Computed values

thermal ALD cycle MoF5/purge/CH3CH2I/purge/H2/purge for Mo growth on Mo(110), doses: 10 Pa for 2 s then 100 Pa for 10 s then 100 Pa for 10 s, with 5 s purges | a mean-field microkinetic model on rev-vdW-DF2 (worse than guessing on published processes) (remark: this model missed its lab check; by-products leave only because the model's crowding weakens their binding) | low-temperature edge of the ALD window for temperatures scanned from 50 to 400 °C 250 °C | upper temperature limit of the ALD window (scanned from 50 to 400 °C) 375 °C
clean TiN(100), reaction Ru(EtCp)(dmpd) → Ru(EtCp)* + dmpd* (Ru(EtCp)(dmpd) = (2,4-dimethylpentadienyl)(ethylcyclopentadienyl)ruthenium) at a full inhibitor layer of acetic acid (bound by AcOH → C2H3O2* + ½ H2; 5.6 per nm²), less one molecule per cell,, at a gas pressure of 10 Pa, in a 1.78 nm² simulation cell | transition-state theory on rev-vdW-DF2//r2SCAN+rVV10 (remark: not checked against measurements; a product has no bond to the surface, and might desorb; from a constrained structure, not a true saddle; with estimated vibrations) | log10 of net reaction events per site per second at 150 °C, disregarding competing reactions -30.1 | log10 of net reaction events per site per second at 250 °C, disregarding competing reactions -24.7 | log10 of net reaction events per site per second at 350 °C, disregarding competing reactions -21.0
Ir(CF3C(O)CC(CF3)O) surface species on the (111) facet of Ir | rev-vdW-DF2 | shortest bond from adsorbate Ir to surface Ir 2.38 Å | closest O(ads)–Ir(surf) contact 2.07 Å | closest C(ads)–Ir(surf) contact 2.09 Å | longest oxygen-carbon bond length in the adsorbate 1.41 Å | length of the longest C-C bond within the adsorbed species 1.55 Å | d(Ir–O) in the adsorbate 1.91 Å
reaction Ru(C6H6)(chd)* → Ru(cyclo[CH2CHCHCHCHCH])(C6H6)* + H* on Ru(10-15), chd: 1,3-cyclohexadiene | r2SCAN+rVV10//rev-vdW-DF2 (remark: the same calculation in rev-vdW-DF2 missed its lab check; DFT didn't follow the whole path) | ETS − EIS, with the adsorbed reactant as initial state 0.41 eV | ETS − E(gas-phase reactant) -4.27 eV
(2×1)-reconstructed Si0.5Ge0.5(100) surface with each dimer atom capped by a single H, band of the Si-H stretch of SiH bonded to three Ge (one mode per cell) at the reacting site before the step Si-H* + SiMe3(NMe2) → Si-SiMe3* + HNMe2, 1.2 nm² supercell | rev-vdW-DF2 (remark: one random arrangement of the alloy) | average length of the stretching bonds 1.505 Å
clean beta-phase Mo2N(001) substrate after MoO2Cl2 adsorption, associative (non-dissociative) adsorption at 0.69 nm⁻² | vdW-DF2 (remark: the same calculation in r2SCAN+rVV10 missed its lab check; the surface is metastable, as it has a lower form) | Ead (negative values indicate attraction to the surface) -4.30 eV
m-ZrO2, O-site Te, O site with 3 Zr ligands, mean bond length 2.09 Å, net spin moment 1 μB when the charge is +3 and 0 μB when it is +2, metastable geometry at charge +3 | HSE06 + one-dimensional multiphonon theory (remark: it has rearranged away from the named sites; one charge is never the lowest (negative U); the host also self-traps holes; the repulsion is overstated; depends on where the coupling is taken; such values missed their lab check badly, and real capture can be far faster) | hole-capture cross section of the +2 charge state at 300 K, direct multiphonon process 2.7e-23 cm² | hole-capture cross section of the +2 charge state at 450 K, direct multiphonon process 4.2e-22 cm² | direct multiphonon rate coefficient for hole capture at T = 300 K into the defect with initial charge q = +2 1.7e-16 cm³/s | local Arrhenius activation energy of the cross-section for capturing a hole at charge +2, near 300 K 0.17 eV
zinc-blende GaAs in F-43m, Ru on Ga's site | DFT (r2SCAN) | Bader charge of the Ru atom in charge state +1 0.15 e | Bader charge of the Ru atom in charge state 0 0.11 e